We ran Stillinger-Weber (force field) on an atomically thin sheet of WTe₂ (tungsten telluride) (+1.6% uniaxial strain in its plane, at right angles to a shortest lattice vector) and found that its lowest Γ-point phonon frequency excluding acoustic modes (imaginary reported as negative) is 111.1 1/cm.
We ran TPSS on hexagonal Laves phase Os₂Y and found that its D(E) averaged from about 0.4 eV below to about 0.4 eV above E_F is 0.911 states/eV per atom.